Simulation summary

Calculations on the BaTi2O5(10-1)/KMgF3(110) interface with r2SCAN+rVV10 with HSE06 band edges yield a ΔEv (BaTi2O5 relative to KMgF3) of 3.35 eV and a ΔEc (BaTi2O5 relative to KMgF3) of -2.88 eV.
With r2SCAN+rVV10 with HSE06 band edges, we obtain for the AuBr(001)/La2O2Se(01-11) interface a ΔEv (AuBr relative to La2O2Se) of -0.85 eV and a ΔEc (AuBr relative to La2O2Se) of -1.60 eV.
With r2SCAN+rVV10 with HSE06 band edges, we obtain for the Ta2O5(100)/WS2(0001) interface a ΔEv (Ta2O5 relative to WS2) of -3.28 eV and a ΔEc (Ta2O5 relative to WS2) of -0.10 eV.
Calculations on P-4m2 AlInAs2(100) [zincblende (110)] on I-42d CuAlTe2(110) with HSE06 (remark: not checked against measurements) yield a ΔEv (AlInAs2 relative to CuAlTe2) of -0.21 eV and a ΔEc (AlInAs2 relative to CuAlTe2) of -0.91 eV.
Calculations on the Ba3V2O8(01-12)/Sb2S3(100) interface with r2SCAN+rVV10 with HSE06 band edges yield a ΔEv (Ba3V2O8 relative to Sb2S3) of -2.18 eV and a ΔEc (Ba3V2O8 relative to Sb2S3) of 1.38 eV.
With r2SCAN+rVV10 with HSE06 band edges, we obtain for the cubic GaN(110)/Te2O5(001) interface a ΔEv (GaN relative to Te2O5) of 1.17 eV and a ΔEc (GaN relative to Te2O5) of 0.84 eV.
With HSE06, we obtain for the AlN(11-20)/Si(110) interface (remark: this method missed its lab check) a ΔEv (AlN relative to Si) of -2.67 eV and a ΔEc (AlN relative to Si) of 1.84 eV. Measurements on the interface of Si with AlN find a valence band offset of 2.8 eV (in size, film, XPS) and a conduction band offset of 2.3 eV (AlN's edge is the higher, film, evaluated from XPS band alignment).
With r2SCAN+rVV10 with dielectric-dependent hybrid r2SCAN band edges, we obtain for the CdGeAs2(110)/InGaP2(112) [zincblende (110)] interface (remark: not checked against measurements) a ΔEv (CdGeAs2 relative to InGaP2) of 0.43 eV and a ΔEc (CdGeAs2 relative to InGaP2) of -1.01 eV.
With r2SCAN+rVV10 with HSE06 band edges, we obtain for the AlGaAs2(112) [zincblende (110)]/Bi12GeO20(110) interface a ΔEv (AlGaAs2 relative to Bi12GeO20) of 1.47 eV.
With r2SCAN+rVV10 with HSE06 band edges, we obtain for Pnma SrIn2O4(001) on R-3m Th3N4(0001) a ΔEv (SrIn2O4 relative to Th3N4) of -2.97 eV and a ΔEc (SrIn2O4 relative to Th3N4) of -1.72 eV.
With r2SCAN+rVV10 with HSE06 band edges, we obtain for the GeSe(001)/Rb2S3(100) interface a ΔEv (GeSe relative to Rb2S3) of 0.58 eV and a ΔEc (GeSe relative to Rb2S3) of -0.48 eV.
Calculations on the CdBr2(0001) [4H polytype]/hexagonal CdS(10-10) interface with r2SCAN+rVV10 with HSE06 band edges yield a ΔEv (CdBr2 relative to CdS) of -1.67 eV and a ΔEc (CdBr2 relative to CdS) of 0.02 eV.
Calculations on C2/m CuNbO3(110) on Fm-3m BaS(100) with r2SCAN+rVV10 with HSE06 band edges yield a ΔEv (CuNbO3 relative to BaS) of 0.33 eV and a ΔEc (CuNbO3 relative to BaS) of -0.50 eV.
Calculations on the MgGeP2(110)/ZnSiAs2(110) interface with r2SCAN+rVV10 with HSE06 band edges (remark: not checked against measurements) yield a ΔEv (MgGeP2 relative to ZnSiAs2) of -0.69 eV and a ΔEc (MgGeP2 relative to ZnSiAs2) of -0.29 eV.
With r2SCAN+rVV10 with HSE06 band edges, we obtain for I4mm Pb2ZrTiO6(110) [perovskite (100)] on Pa-3 PtP2(100) a ΔEv (Pb2ZrTiO6 relative to PtP2) of -1.90 eV.
Calculations on the SrNiF6(10-10)/CdAs2O6(10-10) interface with r2SCAN+rVV10 with HSE06 band edges yield a ΔEv (SrNiF6 relative to CdAs2O6) of -0.73 eV and a ΔEc (SrNiF6 relative to CdAs2O6) of -1.11 eV.